Computed values

Calculations on RuOF2 in Immm, No. 71 with r2SCAN+rVV10 yield an average QTAIM atomic volume of Ru of 11.1 Å³, an average QTAIM atomic volume of O of 12.2 Å³ and an average QTAIM atomic volume of F of 12.2 Å³.